Calculations on Y2CuGa3 (#25) with r2SCAN yield a spectral width of the indefinite-permittivity range of 0.00 eV and an absorptive part ε_2 of the interband dielectric function averaged from 800 to 2500 nm of 23.
Calculations on Sc5MgIr6 (Immm) with r2SCAN yield a spectral width of the indefinite-permittivity range of 0.00 eV and an absorptive part ε_2 of the interband dielectric function averaged from 800 to 2500 nm of 46.
With r2SCAN, we obtain for LaIrPd (#74) a spectral width of the indefinite-permittivity range of 0.00 eV and an absorptive part ε_2 of the interband dielectric function averaged from 800 to 2500 nm of 39.
With r2SCAN, we obtain for HfZr2 (Pnma) a spectral width of the indefinite-permittivity range of 0.00 eV and an absorptive part ε_2 of the interband dielectric function averaged from 800 to 2500 nm of 40.
With r2SCAN, we obtain for SrAu6Ge3 (#146) a spectral width of the indefinite-permittivity range of 0.00 eV and an absorptive part ε_2 of the interband dielectric function averaged from 800 to 2500 nm of 41.
Calculations on Au3GaSb (#11) with r2SCAN yield a spectral width of the indefinite-permittivity range of 0.00 eV and an absorptive part ε_2 of the interband dielectric function averaged from 800 to 2500 nm of 36.
Calculations on Sc2VFe3 (#194) with r2SCAN yield a spectral width of the indefinite-permittivity range of 0.00 eV and an absorptive part ε_2 of the interband dielectric function averaged from 800 to 2500 nm of 39.
With r2SCAN, we obtain for SrCaAu4Zn2 (#166) a spectral width of the indefinite-permittivity range of 0.00 eV and an absorptive part ε_2 of the interband dielectric function averaged from 800 to 2500 nm of 25.
With r2SCAN, we obtain for SrZn6Si2 (#123) a spectral width of the indefinite-permittivity range of 0.00 eV and an absorptive part ε_2 of the interband dielectric function averaged from 800 to 2500 nm of 38.
With r2SCAN, we obtain for CaAg2GaAl (#44) a spectral width of the indefinite-permittivity range of 0.00 eV and an absorptive part ε_2 of the interband dielectric function averaged from 800 to 2500 nm of 23.
With r2SCAN, we obtain for Zn4In2Ga5 (#12) a spectral width of the indefinite-permittivity range of 0.00 eV and an absorptive part ε_2 of the interband dielectric function averaged from 800 to 2500 nm of 95.
With r2SCAN, we obtain for TiAg2 (#129) a spectral width of the indefinite-permittivity range of 0.00 eV and an absorptive part ε_2 of the interband dielectric function averaged from 800 to 2500 nm of 35.
Calculations on Ba2Ir2Ga5 (#123) with r2SCAN yield a spectral width of the indefinite-permittivity range of 0.00 eV and an absorptive part ε_2 of the interband dielectric function averaged from 800 to 2500 nm of 6.2.
Calculations on CaLaPt (#123) with r2SCAN yield a spectral width of the indefinite-permittivity range of 0.00 eV and an absorptive part ε_2 of the interband dielectric function averaged from 800 to 2500 nm of 25.
With r2SCAN, we obtain for CaPt3P (#107) a spectral width of the indefinite-permittivity range of 0.00 eV and an absorptive part ε_2 of the interband dielectric function averaged from 800 to 2500 nm of 27.
With r2SCAN, we obtain for Ca2Au3Ga4Ge (#115) a spectral width of the indefinite-permittivity range of 0.00 eV and an absorptive part ε_2 of the interband dielectric function averaged from 800 to 2500 nm of 43.